Computed values

MoCl5 adsorbed on the clean Pd(111) surface, non-dissociative adsorption, θ = 0.95 nm⁻²; r²SCAN+rVV10; shortest bond length between an Mo atom of the adsorbate and an Pd atom of the surface 2.68 Å; shortest bond length between an Cl atom of the adsorbate and an Pd atom of the surface 2.38 Å; largest change in d(Mo–Cl) from the free to the adsorbed molecule 0.248 Å